Calculated properties

NaAg2AsO4 in #121, (100) facet, 4.9 Å film; HSE06; average nearest-neighbour interatomic distance: 1.882 angstrom; film thickness (nucleus to nucleus): 3.574 angstrom; shortest nearest-neighbor distance: 1.665 angstrom